* Ga3 Pd1 Sc1 (Pm-3m): DFT (r2SCAN) calculated band-gap energy 0.00 eV
* GaSeBr7 (Pc): hybrid DFT (HSE06) calculated band-gap energy 3.12 eV
* Cd1 Cl6 In1 Pu1 (P-31c): hybrid DFT (HSE06) calculated band-gap energy 3.08 eV
* As4 Cr3 V1 (P2/m): hybrid DFT (HSE06) calculated band-gap energy 0.00 eV